formula & space group & system & method & remark & result \\
\hline
GaRhZn2(0001) slab & P63/mmc & 11.9-Å-thick slab & DFT-HSE06 & - & calculated band gap 0.00 eV \\
BaGa2Ge2 & Cmcm & (110) surface, 12.2 Å film & PET-MAD-S 1.6 (machine-learned potential) & - & surface energy 0.93 J/m² \\
Ca5Ga2Mg & Fmmm & substitutional Cd on the Ca site (14-fold site), 1-in-20 replacement & DFT-HSE06 & - & density of states within about 0.4 eV of the Fermi level 0.635 states/eV per atom \\
CrIn2O8Sb & Cmmm & substitutional Cl on the O site (next to 1 Cr), 1-in-16 replacement & DFT-HSE06 & doubtful: the cells may differ in a second way, such as a distortion that only some of them made, so their differences needn't come from the stated change & calculated widest gap near the Fermi level 2.095 eV; calculated gap between filled and empty levels 2.095 eV \\
InSbTe2 & - & substitutional S on the Te site (5-fold site) in a sheet, 1-in-16 replacement & DFT-PBEsol & - & substitution energy -0.24 eV \\
ordered Pt3Ge1.5Si0.5 & Amm2 & - & DFT-HSE06 & - & calculated band gap 0.00 eV \\
Mg2S4SeZn3 & I-4m2 & - & DFT-HSE06 & - & calculated widest gap near the Fermi level 3.472 eV; calculated gap between filled and empty levels 3.472 eV \\
CSi2 & I-4m2 & substitutional As on the Si site (next to 4 C), 1-in-20 replacement & TM & doubtful: it includes the strain energy of another functional's geometry & substitution energy 2.88 eV \\
Co3Ir3Ru & P63/m & neutral Ir vacancy, 28-atom simulation cell & DFT-r2SCAN & - & density of states within about 0.4 eV of the Fermi level 1.105 states/eV per atom; spin polarisation near the Fermi level -5.01 %; largest spin moment on one atom 2.038 μB \\
C2GaNb4P & P-6m2 & - & DFT-PBEsol & - & density of states within about 0.2 eV of the Fermi level 0.373 states/eV per atom; shear modulus (Hill average) 123.7 GPa; Young's modulus (Hill average) 309.7 GPa; elastic constant C11 348.9 GPa; elastic constant C12 100.2 GPa; elastic constant C13 167.5 GPa \\
Pt5SSe8Te & P3m1 & neutral Se-on-Pt antisite (site 1 of 5), 45-atom cell & GFN1-xTB (tight binding) & - & density of states within about 0.4 eV of the Fermi level 0.290 states/eV per atom \\
cubic spinel Ga2O4Zn & - & substitutional vanadium on the Zn site, 1-in-4 replacement & r²SCAN+rVV10 & doubtful: the run may have ended in a false, metastable or unconverged electronic or spin state & substitution energy 0.56 eV \\
AgCa2 & Pnma & - & DFT-PBEsol & - & density of states within about 0.4 eV of the Fermi level 0.822 states/eV per atom \\
HgSSe2Zn2 & P3m1 & substitutional Ga on the Hg site, 1-in-4 replacement & MACE-MPA-0 (machine-learned potential) & - & substitution energy -0.92 eV \\
MoPd8 & I4/mmm & - & DFT-PBEsol & - & volume 14.5 Å³ per atom \\
Au2Nb2V(001) slab & I4/mmm & 15.2-Å-thick slab & DFT-HSE06 & - & density of states within about 0.2 eV of the Fermi level 0.594 states/eV per atom \\
AuTiZn2(110) slab & F-43m & 4.4-Å-thick slab & rev-vdW-DF2 & - & work function 4.65 eV \\
Ag2AuCu5In6Sn2 & Fmm2 & - & DFT-r2SCAN & - & density 9.002 g/cm³; mean distance to the nearest neighbour 2.677 Å; lattice constant a 7.117 Å; lattice constant b 8.543 Å; lattice constant c 20.11 Å; mean distance from Au to its 9 nearest neighbours 2.826 Å \\
BeO4Zn3 & Pmn21 & substitutional Ag on the Zn site (site 1 of 2), 1-in-12 replacement & DFT-HSE06 & - & calculated widest gap near the Fermi level 1.818 eV; calculated gap between filled and empty levels 1.078 eV; net spin moment of the cell 1 μB; largest spin moment on one atom 0.386 μB \\
Ag2Ga9Mg3(100) slab & C2/m & 12.0-Å-thick slab & r²SCAN+SOC & - & work function 4.01 eV \\
GeS2Se2Sn & Cm & - & r²SCAN+SOC & doubtful: differences from other cells or methods may come from unequal k-meshes, smearings or other settings & mean electron mass 0.41 electron masses \\
Ge2Si4Sn & R3m & neutral Si vacancy (site 2 of 8), 42-atom cell, chemical potentials of the pure elements & DFT-PBEsol & doubtful: it relaxed to a cell whose proportions differ from the given one's by over 8% & defect formation energy 0.95 eV \\
MnAl & Pm-3m & Cu substituting for Mn, 1 in 16 & DFT-r2SCAN & - & density of states within about 0.4 eV of the Fermi level 0.491 states/eV per atom; spin polarisation near the Fermi level -37.86 %; net spin moment of the cell 48.24 μB; largest spin moment on one atom 3.397 μB \\
SrLa3Al8 & Cm & neutral La interstitial, 36-atom cell & DFT-PBEsol & - & density of states within about 0.4 eV of the Fermi level 0.553 states/eV per atom \\